{"compound": "TiBr₄ adsorbed on the CH₃-precovered, Si-terminated C54-TiSi₂(111) surface (8.8 CH₃/nm²)", "system": "simulation cell of 1.36 nm² in the surface plane", "method": "r²SCAN+rVV10//rev-vdW-DF2", "remark": "the same calculation in rev-vdW-DF2 missed its lab check on clean surfaces; the surface itself rearranges; an adsorbed state may be short-lived; may include a further rebuilding of the surface; it binds differently on the clean surface", "change in E_ads with respect to the pristine surface (positive = less strongly bound) [eV]": 0.37}
{"compound": "NH2 adsorbed on Ru(10-15) precovered with 1.2 dmpd per nm²", "system": "1.69 nm² cell, dmpd: 2,4-dimethylpentadienyl", "method": "rev-vdW-DF2", "remark": "this method missed its lab check on clean surfaces; the clean surface's cell may differ in width", "change in E_ads with respect to the pristine surface (positive = less strongly bound) [eV]": 0.19}